Calculated properties

A (010) slab of Pb3SnSe2Te2 (Cm) (11.0 Å thin film) was studied in r2SCAN meta-GGA, where its E_surf equals 0.34 J m-2.
Within DFT (PBEsol), TiVInC (P63mc) is found to have a density of electronic states g(E) within roughly 0.2 eV on either side of the Fermi level of 0.608 states/eV per atom.
Within HSE06 hybrid DFT, a (100) slab of MgNi6In5 (C2/m) (13.1 Å thin film) is found to have a theoretical energy band gap of 0.00 eV.
Within HSE06 hybrid DFT, Cu4Zn2TiGeS8 (Pm) is found to have a theoretical energy band gap of 2.02 eV.